At the MACE-MPA-0 (machine-learned potential) level, YZnSn (space group P63/mmc) (+1% biaxial strain in the (0001) plane, other dimensions held) shows an energy difference ΔE with respect to the unstrained lattice of 2.070 meV/atom and a mean in-plane stress σ∥ (positive = tensile) of 1.390 GPa.